Computed values

formula; system; theory; remark; quadrupole coupling C_Q of ¹⁷O [MHz]
amorphous InGaZnO4 cooled from the melt at 3 K/ps; "O atom (bonded to 2 In and 2 Zn; 3.08 Å from the defect) at an O vacancy holding one H (charge -1; as H on metal; the missing O was bonded to 2 Ga and 2 Zn; nearest metals Zn at 1.3 Å, Zn at 1.6 Å, Ga at 2.3 Å, In at 2.8 Å and Ga at 3.2 Å)"; HSE06 on r2SCAN geometries; "such values missed their lab check; a learned potential made the glass; it may ionize in a larger cell; metals trap two of the electrons, and in HSE06 such forms are almost never as stable as charge +1; the sign means little, as η is near 1"; -2.75